{"formula": "Pd2Ta3", "sg": "I4/mmm, no. 139", "case": "+1% biaxial strain in the (001) plane", "xc": "EAM (force field)", "remark": "without LO-TO splitting", "ω_max(Γ) [cm^-1]": 156}
{"formula": "AgS2Y", "sg": "P3m1, no. 156", "xc": "PBEsol", "remark": "without LO-TO splitting", "ω_max(Γ) [cm^-1]": 321}
{"formula": "Ag2PbS4Zn", "sg": "I-4, no. 82", "xc": "PBEsol", "remark": "without LO-TO splitting", "ω_max(Γ) [cm^-1]": 293}
{"formula": "ZrPdSi", "sg": "F-43m", "xc": "PET-OMAD-S (machine-learned potential)", "remark": "without LO-TO splitting", "ω_max(Γ) [cm^-1]": 272}
{"formula": "FeB-type SiTi", "xc": "r2SCAN", "remark": "without LO-TO splitting", "ω_max(Γ) [cm^-1]": 465}
{"formula": "CaMoS4", "sg": "I41/a", "xc": "PET-OMAD-S (machine-learned potential)", "remark": "without LO-TO splitting", "ω_max(Γ) [cm^-1]": 481}
{"formula": "AgGaZr", "sg": "I4mm, no. 107", "xc": "PBEsol", "remark": "without LO-TO splitting", "ω_max(Γ) [cm^-1]": 200}
{"formula": "In2PSb", "sg": "C2/m, no. 12", "xc": "SOGGA11", "remark": "without LO-TO splitting", "ω_max(Γ) [cm^-1]": 202}